Computed values

AM05 predicts that a neutral magnesium interstitial (Mg_i) in Mg2Cd2S3Se [Cm, no. 8] (32-atom cell, from the pure elements) (remark: doubtful: it includes the strain energy of another functional's geometry) has a ΔE_f of 1.3 eV.
rSCAN predicts that a neutral Pb vacancy (site 1 of 3) in PbSiO3 [P2/c] (60-atom cell, from the pure elements) (remark: doubtful: it includes the strain energy of another functional's geometry) has a ΔE_f of 5.3 eV.
LDA predicts that a neutral H interstitial in Zr6ZnSb2 [P31m] (27-atom cell, from the pure elements) (remark: doubtful: it includes the strain energy of another functional's geometry) has a ΔE_f of -1.1 eV.
MACE-MPA-0 (machine-learned potential) predicts that a neutral silicon-site vacancy (V_Si) (site 1 of 3) in Pt2Ni12Si7 [P-6, no. 174] (42-atom cell, from the pure elements) has a ΔE_f of 2.6 eV.
mBEEF predicts that a neutral platinum-site vacancy (V_Pt) in BaPtAl6 [P4/mmm, no. 123] (32-atom cell, from the pure elements) (remark: doubtful: it includes the strain energy of another functional's geometry) has a ΔE_f of 4.5 eV.
MACE-MPA-0+D3(BJ) (machine-learned potential) gives a neutral arsenic-site vacancy (V_As) in CaSnAs2O8 [C2/m, no. 12] (48-atom cell, from the pure elements) a ΔE_f of 7.7 eV.
r2SCAN+SOC predicts that a neutral niobium-site vacancy (V_Nb) (16-fold site) in Ta2Nb4Si5 [C2/c, no. 15] (44-atom cell, from the pure elements) (remark: doubtful: it includes the strain energy of another functional's geometry) has a ΔE_f of 3.1 eV.
N12 predicts that a neutral Mn vacancy in BaMg2MnSe4 [P21/m] (32-atom cell, from the pure elements) (remark: doubtful: it includes the strain energy of another functional's geometry) has a ΔE_f of 0.5 eV.
r²SCAN gives a neutral barium-site vacancy (V_Ba) in BaLaTe2 [P6_3/mmc, no. 194] (32-atom cell, from the pure elements) a ΔE_f of 1.9 eV.
rMS-RPBEl predicts that a neutral aluminum-site vacancy (V_Al) (site 2 of 3) in Y2NiAl8 [P4/mmm, no. 123] (33-atom cell, from the pure elements) (remark: doubtful: it includes the strain energy of another functional's geometry) has a ΔE_f of 1.5 eV.
N12 gives a neutral Si vacancy (next to 3 Si) in Sn3Si4C3 [Cm] (30-atom cell, from the pure elements) (remark: doubtful: it includes the strain energy of another functional's geometry) a ΔE_f of 0.8 eV.
GGA-PBEsol gives a neutral indium interstitial (In_i) in YInSe3 [R-3, no. 148] (30-atom cell, from the pure elements) a ΔE_f of 0.9 eV.
HSE predicts that a neutral Sr vacancy (16-fold site) in Sr3Zn2Al7 [C2/m] (36-atom cell, from the pure elements) (remark: doubtful: it includes the strain energy of another functional's geometry) has a ΔE_f of 2.0 eV.
BEEF-vdW predicts that a neutral iron-site vacancy (V_Fe) in NaFeGe2O6 pyroxene (40-atom cell, from the pure elements) (remark: not the ground state; doubtful: it includes the strain energy of another functional's geometry) has a ΔE_f of 4.9 eV.
PET-OMat-S (machine-learned potential) gives neutral antisite titanium on the hafnium sublattice (Ti_Hf) in HfZrTi3N5 [R3m, no. 160] (40-atom cell, from the pure elements) a ΔE_f of 0.1 eV.
vdW-DF-C09 gives a neutral hafnium-site vacancy (V_Hf) (site 2 of 2) in Hf3Si [I4/mmm, no. 139] (36-atom cell, Hf-rich) (remark: doubtful: it includes the strain energy of another functional's geometry) a ΔE_f of 1.3 eV.